With DFT (LDA), we obtain for ordered Hf0.5Zr0.5O2 (Pc) a computed largest eigenvalue gap in the neighborhood of the Fermi level of 3.737 eV and a computed energy separation between the highest filled and lowest empty states of 3.737 eV. Calculations on CoCl3 (P63/mcm) with rev-vdW-DF2 yield an atomic volume of 21.2 Å³/atom. Calculations on a neutral Zn vacancy in Mg3ZnO4 (Cmmm) (32-atom cell) with DFT-PBEsol yield a net spin magnetization integrated over the cell of 2 μB and a maximum atom-resolved spin moment of 0.186 μB. With PBE+D3(BJ), we obtain for As substituting for S (next to 3 Sn) in TiSnS2Te2 (P3m1) (1 in 8) (remark: doubtful) an average DOS within approximately ±0.4 eV of the Fermi level of 0.461 states/eV per atom.